Calculated properties

C₆H₁₁NSe₅ (P1) / r²SCAN+D3(BJ)-ATM (remark: doubtful) / conduction-band effective mass 2.41 m0
Al8P5As3 (Amm2) / mTASK / conduction-band effective mass 0.31 m0
Sn₂PbCdS₄ (Cmmm) / r²SCAN / volume 24 A^3/atom
Zr₃NbSb₂As₂ (P6̄m2) / r²SCAN / ΔHf -0.9 eV/atom